Q: What does r2SCAN+rVV10 give for Sn substituting for P (next to 1 Ga and 3 In) in In4GaP2As3 (P1) (1 in 6)?
A: The computed widest gap in the density of states around E$_{F}$ is 0.230 eV and the computed occupied-unoccupied gap is 0.000 eV.

Task: estimate the r2SCAN+rVV10 result for the neutral Va$_{\mathrm{Nb}}$ defect in NbPd$_{6}$Zn (No. 123) (32-atom host supercell).
Answer: average DOS within approximately ±0.4 eV of the Fermi level 0.737 states/eV per atom